Calculated properties

At the r²SCAN level, RuVAs (Pnma, No. 62) shows a mean Bader charge on vanadium atoms of 1.14 e, a mean Bader charge on ruthenium atoms of -0.54 e and a mean Bader charge on arsenic atoms of -0.60 e.
According to r²SCAN, Pt3Co (P-6m2, No. 187) has a mean Bader charge on cobalt atoms of 0.57 e and a mean Bader charge on platinum atoms of -0.19 e.
At the r²SCAN level, In5Co2Ti2Zr2 (P2/m, No. 10) shows a mean Bader charge on zirconium atoms of 1.34 e, a mean Bader charge on titanium atoms of 1.18 e, a mean Bader charge on cobalt atoms of -1.30 e and a mean Bader charge on indium atoms of -0.49 e.
At the r²SCAN level, Ag2Cu2La3 (C2/m, No. 12) shows a mean Bader charge on lanthanum atoms of 1.33 e, a mean Bader charge on copper atoms of -0.81 e and a mean Bader charge on silver atoms of -1.19 e.
At the r²SCAN level, Ag3GeF6 (Pnnm) shows a mean Bader charge on silver atoms of 0.57 e, a mean Bader charge on germanium atoms of 2.77 e and a mean Bader charge on fluorine atoms of -0.75 e.
At the r2SCAN+rVV10 level, Fr2CuScCl6 (Fm-3m) shows a mean Bader charge on francium atoms of 0.88 e, a mean Bader charge on copper atoms of 0.74 e, a mean Bader charge on scandium atoms of 1.99 e and a mean Bader charge on chlorine atoms of -0.75 e.
At the r²SCAN level, LaYO2Se (P21/m) shows a mean Bader charge on lanthanum atoms of 2.04 e, a mean Bader charge on yttrium atoms of 2.16 e, a mean Bader charge on oxygen atoms of -1.40 e and a mean Bader charge on selenium atoms of -1.41 e.
At the r²SCAN level, Al2Ca5Si2N8 (Pbcn, No. 60) shows a mean Bader charge on calcium atoms of 1.48 e, a mean Bader charge on aluminum atoms of 2.47 e, a mean Bader charge on silicon atoms of 3.11 e and a mean Bader charge on nitrogen atoms of -2.32 e.
At the r²SCAN level, AuTiZr2 (Ama2, No. 40) shows a mean Bader charge on zirconium atoms of 0.80 e, a mean Bader charge on titanium atoms of 0.80 e and a mean Bader charge on gold atoms of -2.40 e.
According to r²SCAN, Rh3MgO6 (P2/m, No. 10) has a mean Bader charge on magnesium atoms of 1.77 e, a mean Bader charge on rhodium atoms of 1.45 e and a mean Bader charge on oxygen atoms of -1.02 e.
According to r2SCAN+rVV10, Sn2Cs3Cl7 (I4/mmm, No. 139) has a mean Bader charge on cesium atoms of 0.89 e, a mean Bader charge on tin atoms of 1.33 e and a mean Bader charge on chlorine atoms of -0.76 e.
According to r²SCAN, Y2FeRuSi2 (P-4m2) has a mean Bader charge on yttrium atoms of 1.52 e, a mean Bader charge on iron atoms of 0.09 e, a mean Bader charge on ruthenium atoms of -1.05 e and a mean Bader charge on silicon atoms of -1.04 e.
According to r²SCAN, TiZrHf6 (Amm2, No. 38) has a mean Bader charge on hafnium atoms of -0.17 e, a mean Bader charge on zirconium atoms of 0.45 e and a mean Bader charge on titanium atoms of 0.55 e.
At the r²SCAN level, Al2Tl3F9 (R-3c, No. 167) shows a mean Bader charge on thallium atoms of 0.91 e, a mean Bader charge on aluminum atoms of 2.63 e and a mean Bader charge on fluorine atoms of -0.89 e.
According to r²SCAN, Os2DyK3O9 (P-3m1, No. 164) has a mean Bader charge on potassium atoms of 0.85 e, a mean Bader charge on dysprosium atoms of 2.18 e, a mean Bader charge on osmium atoms of 2.56 e and a mean Bader charge on oxygen atoms of -1.09 e.
At the r²SCAN level, Ga5Ti2Zr (I4/mmm, No. 139) shows a mean Bader charge on zirconium atoms of 1.28 e, a mean Bader charge on titanium atoms of 0.93 e and a mean Bader charge on gallium atoms of -0.63 e.